Calculated properties

Formula  Space group  System  Theory  Remark  Result
triclinic Al11RuY  P-1, triclinic  -  v2-sregTM  -  density of states within about 0.4 eV of the Fermi level 0.410 states/eV per atom
rhombohedral AlIn2VO6  R3, rhombohedral  -  r2SCAN meta-GGA  -  largest spin moment on one atom 1.638 μB
cubic TiScSr2O6  Fm-3m, cubic  -  GGA-PBEsol  -  formation energy -3.07 eV/atom
monoclinic Mo4WS4Se6  Cm, monoclinic  freestanding sheet, 1-layer  r2SCAN+D3(BJ)  -  computed smallest direct gap 1.672 eV
tetragonal Pb2AcNaS4  I4/mmm, tetragonal  (100) slab, slab thickness = 5.9 Å  r2SCAN meta-GGA  -  computed smallest direct gap 2.404 eV
tetragonal Sn3Cu2AuNi6  I4/mmm, tetragonal  -  r2SCAN-L  -  density of states within about 0.4 eV of the Fermi level 0.559 states/eV per atom
hexagonal Al2RhZr6  P-62m, hexagonal  neutral Zr_Al center, 27-atom host supercell  GGA-PBEsol  -  density of states within about 0.4 eV of the Fermi level 1.001 states/eV per atom
tetragonal In4As3Sb  P-4m2, tetragonal  Sn_As center (site 2 of 2), 1/12 substitution  r2SCAN meta-GGA  -  lattice constant a 4.438 Å; lattice constant c 12.45 Å; mean distance from the doped site to its 4 nearest neighbours 2.780 Å; change in volume per atom 1.399 %
monoclinic NbTiCN  C2/m, monoclinic  (110) slab, slab thickness = 7.8 Å  HSE06 hybrid DFT  -  density of states within about 0.2 eV of the Fermi level 0.239 states/eV per atom
kyanite (Al2SiO5)  P-1, triclinic  Pt_Al center (site 4 of 4), 1/8 substitution  GGA-PBEsol  -  substitution energy 8.50 eV
cubic InSc2Mg  Fm-3m, cubic  Zn_Mg center, 1/8 substitution  PET-OMat-S (machine-learned potential)  -  substitution energy -0.50 eV
HfZrO4  I41/amd  (110) surface, 3.6 Å film  DFT-LDA  doubtful: it includes the strain energy of another functional's geometry  surface energy 1.32 J/m2